With r²SCAN, we obtain for tetragonal Ca4Pd3Zn (space group I4/mcm) a partial DOS of Ca 3d states at E_F per eV and Ca atom of 0.36, a partial DOS of Pd 4d states at E_F per eV and Pd atom of 0.10 and a partial DOS of Zn 3d states at E_F per eV and Zn atom of 0.005.

With r²SCAN, we obtain for Ba2ZnSn2 (space group C2/m) a partial DOS of Ba 5d states at E_F per eV and Ba atom of 0.053, a partial DOS of Zn 3d states at E_F per eV and Zn atom of 0.001, a partial DOS of Sn 5s states at E_F per eV and Sn atom of 0.006 and a partial DOS of Sn 5p states at E_F per eV and Sn atom of 0.041.

With r²SCAN, we obtain for monoclinic W2CoP3 (space group C2/m) a partial DOS of W 5d states at E_F per eV and W atom of 0.61, a partial DOS of Co 3d states at E_F per eV and Co atom of 0.72 and a partial DOS of P 3p states at E_F per eV and P atom of 0.14.

Calculations on trigonal K3AgCu2Br8 (space group P-3m1) with r2SCAN+U+rVV10 yield a partial DOS of Ag 4d states at E_F per eV and Ag atom of 0.44, a partial DOS of Cu 3d states at E_F per eV and Cu atom of 0.51 and a partial DOS of Br 4p states at E_F per eV and Br atom of 0.33.

Calculations on YSc2Se3 (space group Immm) with r²SCAN yield a partial DOS of Y 4d states at E_F per eV and Y atom of 0.81, a partial DOS of Sc 3d states at E_F per eV and Sc atom of 1.02 and a partial DOS of Se 4p states at E_F per eV and Se atom of 0.067.

With r²SCAN, we obtain for tetragonal Sc4PtGa3 (space group P4/mmm) a partial DOS of Sc 3d states at E_F per eV and Sc atom of 0.45, a partial DOS of Pt 5d states at E_F per eV and Pt atom of 0.21, a partial DOS of Ga 4s states at E_F per eV and Ga atom of 0.041 and a partial DOS of Ga 4p states at E_F per eV and Ga atom of 0.16.

Calculations on orthorhombic Mg2CoZn (space group Imm2) with r²SCAN yield a partial DOS of Co 3d states at E_F per eV and Co atom of 0.49 and a partial DOS of Zn 3d states at E_F per eV and Zn atom of 0.006.

Calculations on tetragonal Sc4MgAg5 (space group P4/mmm) with r²SCAN yield a partial DOS of Sc 3d states at E_F per eV and Sc atom of 1.01 and a partial DOS of Ag 4d states at E_F per eV and Ag atom of 0.064.

With r²SCAN, we obtain for rhombohedral Y4RuPd2 (space group R-3m) a partial DOS of Y 4d states at E_F per eV and Y atom of 0.51, a partial DOS of Ru 4d states at E_F per eV and Ru atom of 0.23 and a partial DOS of Pd 4d states at E_F per eV and Pd atom of 0.13.

With r²SCAN, we obtain for monoclinic RbCuCoSe3 (space group P21/m) a partial DOS of Cu 3d states at E_F per eV and Cu atom of 0.50, a partial DOS of Co 3d states at E_F per eV and Co atom of 0.79 and a partial DOS of Se 4p states at E_F per eV and Se atom of 0.54.

Calculations on cubic TmBe13 (space group Fm-3c) with r²SCAN yield a partial DOS of Tm 5d states at E_F per eV and Tm atom of 0.54.

Calculations on tetragonal HfAu4 (space group I4/m) with r²SCAN yield a partial DOS of Hf 5d states at E_F per eV and Hf atom of 0.46 and a partial DOS of Au 5d states at E_F per eV and Au atom of 0.056.

Calculations on orthorhombic La2NiB10 (space group Pbam) with r²SCAN yield a partial DOS of La 5d states at E_F per eV and La atom of 0.29, a partial DOS of La 4f states at E_F per eV and La atom of 0.077, a partial DOS of Ni 3d states at E_F per eV and Ni atom of 0.46 and a partial DOS of B 2p states at E_F per eV and B atom of 0.096.

With r²SCAN, we obtain for cubic Co4AlSe8 (space group F-43m) a partial DOS of Co 3d states at E_F per eV and Co atom of 1.08, a partial DOS of Al 3p states at E_F per eV and Al atom of 0.040 and a partial DOS of Se 4p states at E_F per eV and Se atom of 0.76.

With r²SCAN, we obtain for Ba6SrCa2 (space group Fmmm) a partial DOS of Ba 5d states at E_F per eV and Ba atom of 0.74, a partial DOS of Sr 4d states at E_F per eV and Sr atom of 0.54 and a partial DOS of Ca 3d states at E_F per eV and Ca atom of 0.37.

Calculations on tetragonal SrIrPdGaSn (space group P4/nmm) with r²SCAN yield a partial DOS of Sr 4d states at E_F per eV and Sr atom of 0.35, a partial DOS of Ir 5d states at E_F per eV and Ir atom of 0.36, a partial DOS of Pd 4d states at E_F per eV and Pd atom of 0.29, a partial DOS of Ga 4s states at E_F per eV and Ga atom of 0.066, a partial DOS of Ga 4p states at E_F per eV and Ga atom of 0.37 and a partial DOS of Sn 5s states at E_F per eV and Sn atom of 0.065.

With r²SCAN, we obtain for Cu3Ti-type Cu3Sn a partial DOS of Cu 3d states at E_F per eV and Cu atom of 0.087, a partial DOS of Sn 5s states at E_F per eV and Sn atom of 0.069 and a partial DOS of Sn 5p states at E_F per eV and Sn atom of 0.43.

With r²SCAN, we obtain for cubic La8MgAl7O24 (space group Pm-3m) a partial DOS of La 5d states at E_F per eV and La atom of 0.038, a partial DOS of La 4f states at E_F per eV and La atom of 0.035, a partial DOS of Al 3p states at E_F per eV and Al atom of 0.003 and a partial DOS of O 2p states at E_F per eV and O atom of 0.54.

Calculations on cubic MnCoNiSi (space group F-43m) with r²SCAN yield a partial DOS of Mn 3d states at E_F per eV and Mn atom of 0.26, a partial DOS of Co 3d states at E_F per eV and Co atom of 0.20, a partial DOS of Ni 3d states at E_F per eV and Ni atom of 0.46 and a partial DOS of Si 3p states at E_F per eV and Si atom of 0.22.

With r²SCAN, we obtain for hexagonal Hf3Ni2RhAl3 (space group P-62m) a partial DOS of Hf 5d states at E_F per eV and Hf atom of 0.64, a partial DOS of Ni 3d states at E_F per eV and Ni atom of 0.37, a partial DOS of Rh 4d states at E_F per eV and Rh atom of 0.30 and a partial DOS of Al 3p states at E_F per eV and Al atom of 0.31.

With r²SCAN, we obtain for monoclinic Ba6RhAu3 (space group P21/c) a partial DOS of Ba 5d states at E_F per eV and Ba atom of 0.69, a partial DOS of Rh 4d states at E_F per eV and Rh atom of 0.13 and a partial DOS of Au 5d states at E_F per eV and Au atom of 0.024.

Calculations on cubic HfTiMnRh (space group F-43m) with r²SCAN yield a partial DOS of Hf 5d states at E_F per eV and Hf atom of 0.15, a partial DOS of Ti 3d states at E_F per eV and Ti atom of 0.26, a partial DOS of Mn 3d states at E_F per eV and Mn atom of 0.20 and a partial DOS of Rh 4d states at E_F per eV and Rh atom of 0.19.

Calculations on orthorhombic Ca4PdAu3 (space group Pmm2) with r²SCAN yield a partial DOS of Ca 3d states at E_F per eV and Ca atom of 0.35, a partial DOS of Pd 4d states at E_F per eV and Pd atom of 0.090 and a partial DOS of Au 5d states at E_F per eV and Au atom of 0.033.

With r²SCAN, we obtain for orthorhombic ScAu4In (space group Cmmm) a partial DOS of Sc 3d states at E_F per eV and Sc atom of 0.78, a partial DOS of Au 5d states at E_F per eV and Au atom of 0.050, a partial DOS of In 5s states at E_F per eV and In atom of 0.077 and a partial DOS of In 5p states at E_F per eV and In atom of 0.30.

Calculations on SrCaAgGa (space group F-43m) with r²SCAN yield a partial DOS of Sr 4d states at E_F per eV and Sr atom of 0.60, a partial DOS of Ca 3d states at E_F per eV and Ca atom of 0.40, a partial DOS of Ag 4d states at E_F per eV and Ag atom of 0.071, a partial DOS of Ga 4s states at E_F per eV and Ga atom of 0.017 and a partial DOS of Ga 4p states at E_F per eV and Ga atom of 1.40.

With r²SCAN, we obtain for tetragonal Nb2ZnIn (space group I4/mmm) a partial DOS of Nb 4d states at E_F per eV and Nb atom of 0.59, a partial DOS of Zn 3d states at E_F per eV and Zn atom of 0.012, a partial DOS of In 5s states at E_F per eV and In atom of 0.022 and a partial DOS of In 5p states at E_F per eV and In atom of 0.091.

Calculations on orthorhombic Mg3Ni2Ge3 (space group Cmcm) with r²SCAN yield a partial DOS of Ni 3d states at E_F per eV and Ni atom of 0.41, a partial DOS of Ge 4s states at E_F per eV and Ge atom of 0.037 and a partial DOS of Ge 4p states at E_F per eV and Ge atom of 0.43.

Calculations on monoclinic RbPbMoO5 (space group C2/c) with r²SCAN yield a partial DOS of Pb 6s states at E_F per eV and Pb atom of 0.15, a partial DOS of Pb 6p states at E_F per eV and Pb atom of 0.036, a partial DOS of Mo 4d states at E_F per eV and Mo atom of 0.024 and a partial DOS of O 2p states at E_F per eV and O atom of 0.047.

Calculations on orthorhombic BiTiS3 (space group Pnma) with r2SCAN+rVV10 yield a partial DOS of Bi 6s states at E_F per eV and Bi atom of 0.003, a partial DOS of Bi 6p states at E_F per eV and Bi atom of 0.080, a partial DOS of Ti 3d states at E_F per eV and Ti atom of 0.79 and a partial DOS of S 3p states at E_F per eV and S atom of 0.039.

Calculations on orthorhombic Hf2Co2Si (space group Cmmm) with r²SCAN yield a partial DOS of Hf 5d states at E_F per eV and Hf atom of 0.70, a partial DOS of Co 3d states at E_F per eV and Co atom of 0.58 and a partial DOS of Si 3p states at E_F per eV and Si atom of 0.37.

Calculations on tetragonal VFeRh14 (space group P4/mmm) with r²SCAN yield a partial DOS of V 3d states at E_F per eV and V atom of 0.83, a partial DOS of Fe 3d states at E_F per eV and Fe atom of 0.54 and a partial DOS of Rh 4d states at E_F per eV and Rh atom of 1.08.

Calculations on tetragonal Sr2NiIr3As4 (space group P-4m2) with r²SCAN yield a partial DOS of Sr 4d states at E_F per eV and Sr atom of 0.32, a partial DOS of Ni 3d states at E_F per eV and Ni atom of 0.90, a partial DOS of Ir 5d states at E_F per eV and Ir atom of 0.63, a partial DOS of As 4s states at E_F per eV and As atom of 0.027 and a partial DOS of As 4p states at E_F per eV and As atom of 0.34.